Calculated properties

transition-state theory on rev-vdW-DF2//r2SCAN+rVV10 (no better than guessing on published processes) run on clean W(110) surface versus an a-SiO2 surface with 4.1 OH groups per nm², initial uptake of tetrakis(ethylmethylamido)hafnium after the inhibitor bis(dimethylamino)dimethylsilane (100 Pa; a layer with a one-molecule gap in each cell wherever it stays), gas-phase precursor at a pressure of 10 Pa (remark: this method missed its lab check on sticking probabilities; first steps on ideal surfaces, not a film's selectivity; one patch of a glass that a learned potential made; the slab has a lower form; this approach missed its lab check on selectivity; uptake on SiO2 may be too high) finished: log10 of the ratio of the uptake rate on W(110) to that on SiO2 at 150 °C = 2.5, log10 of the ratio of the uptake rate on W(110) to that on SiO2 at 250 °C = 3.4